Cs3BeCl5 in #140 / r2SCAN+rVV10 / mean Bader charge (Cs): 0.87 e / mean Bader charge (Be): 1.72 e / mean Bader charge (Cl): -0.86 e
BaLaPd2 in P21/m / r2SCAN meta-GGA / mean Bader charge (Ba): 1.12 e / mean Bader charge (La): 1.41 e / mean Bader charge (Pd): -1.26 e
C5H5N3O in P21/c / r2SCAN+rVV10 / mean Bader charge (C): 0.77 e / mean Bader charge (H): 0.26 e / mean Bader charge (O): -1.25 e / mean Bader charge (N): -1.30 e
SrMgAu in #189 / r2SCAN meta-GGA / mean Bader charge (Sr): 1.32 e / mean Bader charge (Mg): 1.17 e / mean Bader charge (Au): -2.49 e
RbLiZrSe3 in P21/m / r2SCAN+rVV10 / mean Bader charge (Rb): 0.82 e / mean Bader charge (Li): 0.86 e / mean Bader charge (Zr): 2.07 e / mean Bader charge (Se): -1.25 e
Ag2Au4Sn3 in #12 / r2SCAN meta-GGA / mean Bader charge (Ag): 0.16 e / mean Bader charge (Au): -0.58 e / mean Bader charge (Sn): 0.67 e
Am3SbO3 in #12 / r2SCAN meta-GGA / mean Bader charge (Am): 1.74 e / mean Bader charge (Sb): -1.22 e / mean Bader charge (O): -1.33 e
triclinic NiV2O6 / r2SCAN+U / mean Bader charge (Ni): 1.44 e / mean Bader charge (V): 2.33 e / mean Bader charge (O): -1.02 e
Mn2P2S7 in #5 / r2SCAN meta-GGA / mean Bader charge (Mn): 1.25 e / mean Bader charge (P): 1.58 e / mean Bader charge (S): -0.81 e
Cr5Ge3C in #193 / r2SCAN meta-GGA / mean Bader charge (Cr): 0.83 e / mean Bader charge (Ge): -0.91 e / mean Bader charge (C): -1.42 e
La3IrSi3 in #12 / r2SCAN meta-GGA / mean Bader charge (La): 1.32 e / mean Bader charge (Ir): -1.89 e / mean Bader charge (Si): -0.69 e
YGa6 in #125 / r2SCAN meta-GGA / mean Bader charge (Y): 1.59 e / mean Bader charge (Ga): -0.27 e
BaSrGe in #129 / r2SCAN meta-GGA / mean Bader charge (Ba): 1.14 e / mean Bader charge (Sr): 1.22 e / mean Bader charge (Ge): -2.36 e
YIn(BO3)2 in #148 / r2SCAN meta-GGA / mean Bader charge (Y): 2.34 e / mean Bader charge (In): 2.06 e / mean Bader charge (B): 2.42 e / mean Bader charge (O): -1.54 e
CePuMg2Hg4 in #166 / r2SCAN meta-GGA / mean Bader charge (Ce): 1.43 e / mean Bader charge (Pu): 1.27 e / mean Bader charge (Mg): 1.44 e / mean Bader charge (Hg): -1.40 e
ScMg2Ag in #139 / r2SCAN meta-GGA / mean Bader charge (Sc): 1.25 e / mean Bader charge (Mg): 0.55 e / mean Bader charge (Ag): -2.34 e